r²SCAN gives As-site P (P_As) in cubic InAs (F-43m) (electrically neutral) (remark: the host's gap nearly or wholly closes in this functional) a harmonic phosphorus–indium stretch constant for the 4 closest indium atoms of 5.1 eV/Å².
DD-PBE0 + transition-state theory with r²SCAN prefactors gives oxygen vacancy in amorphous mixed Ga–Zn oxide, metal ratio Ga:Zn = 1:5 (sample mean) (remark: a learned potential made the glass; not checked against measurements) a trap-limited defect diffusivity at 100 °C as log10(D in cm²/s), E_F at the CBM, trapping in charge state 0 of -35.6, a trap-limited defect diffusivity at 200 °C as log10(D in cm²/s), E_F at the CBM, trapping in charge state 0 of -28.3, a trap-limited defect diffusivity at 300 °C as log10(D in cm²/s), E_F at the CBM, trapping in charge state 0 of -23.5 and a trap-limited defect diffusivity at 400 °C as log10(D in cm²/s), E_F at the CBM, trapping in charge state 0 of -20.1.
transition-state theory on r²SCAN-D4//PBE0-D3(BJ) gives the gas-phase reaction SbH2(NiPr2) → SbH + HNiPr2 (remark: not checked against measurements; the products need a change of spin) a log10[k∞(200 °C)/s⁻¹] of -3.3, a log10[k∞(300 °C)/s⁻¹] of -0.4 and a log10[k∞(400 °C)/s⁻¹] of 1.6.
r²SCAN + Kubo-Greenwood on PBEsol geometries gives randomly placed interstitial O atoms in NiAl (Pm-3m) (11.8 per 100 lattice sites, atoms at rest, averaged over directions) (remark: not checked against measurements) a residual (zero-temperature) resistivity of 129 μΩ cm and a ρ_res/c (c = defect concentration) of 11 μΩ cm per % of sites.
r²SCAN+rVV10//rev-vdW-DF2 gives the reaction SiCH3* → CH3* + Si* on Si-terminated C49-TiSi2(021) (axes a < c < b) (remark: the same calculation in rev-vdW-DF2 missed its lab check) a reaction barrier measured from the adsorbed reactant of 1.71 eV.
r²SCAN+rVV10 gives polar orthorhombic (Pca21) HfO2 with Ti on 12.5% of the cation sites ((001) film at -2% biaxial strain, one quasi-random Hf28Ti4O64 cell) a crystal volume per cation-sublattice site of 31.64 Å³, a mean polar off-site displacement of the anion sublattice from fluorite of 0.304 Å and an average biaxial film stress σ_f (compressive negative) of -10.1 GPa.
rev-vdW-DF2 on r²SCAN+rVV10 geometries gives one triplet O2 molecule in amorphous SiO2 with one OH group to six Si (modelled as Si36O75H6) (at one cell's bottleneck, in a ring of 7 Si and 7 O atoms, centred 2.12 Å from the nearest atom of the undisturbed glass, closest contact O to H 2.20 Å) (remark: not checked against measurements; the glass is a bond-switching model; the search can miss sites where the gas takes an electron or reacts) a permeation activation energy E_P (maximum along the most favorable pathway through the glass, measured from the free gas) of 1.12 eV and a diffusion energy barrier ΔE_diff (top of the easiest pathway through the glass, with the lowest-energy site as zero) of 1.31 eV.
RPBE predicts that the S_Si substitutional defect at the (110) twin boundary in MnP-type NiSi (area per solute atom of 0.68 nm²) (remark: not checked against measurements; the fracture surfaces are metastable) has a Rice-Wang change in work of separation per solute atom, solute left in its as-cleaved position (negative if embrittling) of -1.06 eV.
rev-vdW-DF2 predicts that Ta(HI)N adsorbed on the N termination of epsilon-TaN(10-11) has a net Bader charge of the adsorbate of -0.53 e, a work function change upon adsorption at one adsorbate per 1.12 nm² of -0.56 eV and a highest adsorbate normal-mode frequency (harmonic approximation) of 1912 1/cm.
LAK + Landauer transport gives N at the (10-12)[1-210] symmetric tilt boundary in hexagonal close-packed Ru (interstitial impurity, 5.84 impurity atoms per nm²) (remark: the same calculation in r2SCAN missed its lab check on pure metals' clean boundaries; may not be converged) an added area-specific resistance vs. the undoped boundary of 0.067 fΩ m², a RA of 0.617 fΩ m², an average probability of electron reflection of 51.9 % and a ballistic Landauer conductance per unit area of 0.8410 ×10¹⁵ S/m².
r²SCAN+rVV10 predicts that one Ir adatom on free-standing graphene with a V2(H)4 divacancy, i.e. one H bonded to each of the 4 rim atoms (at its adsorption site) (remark: the spin state depends on the k-mesh) has a site-projected moment of Ir (Hirshfeld scheme) of 0.00 Bohr magnetons and a total magnetic moment of 0 Bohr magnetons.
ωB97X-D3(BJ) gives gaseous PO2(OH)⁻ (doublet, anion of: hydroxodioxophosphorus) a P Hirshfeld charge of 0.19 e, a net Hirshfeld charge on each monatomic O ligand of the central P of -0.49 e, a Hirshfeld charge on the hydroxyl group of -0.19 e, a Hirshfeld atomic spin population of phosphorus of 0.58, a Hirshfeld ρ_s per terminal O at the central P of 0.16 and a Hirshfeld N_α − N_β for the hydroxo ligand of 0.10.